First-principles data

When the band of the Hf-O stretch of OH bonded to Hf (mixed with the motion of the slab's own bonds; the lower in wavenumber of 2 such; one mode per cell) at the reacting site after the step O-H* + O-Hf(OH)3* → (O)2Hf(OH)2* + H2O (earlier: HfCl4 binds at O-H and loses Cl as HCl, then H2O replaces the grafted group's Cl with OH, releasing HCl (three times)) on amorphous SiO2 with a surface OH density of 4.1 nm⁻² (1.5 nm² cell) is calculated with DFT-PBEsol (remark: one small patch, and a learned potential made the glass; the product may have lower forms), the mean length of the stretching bonds is 1.985 Å.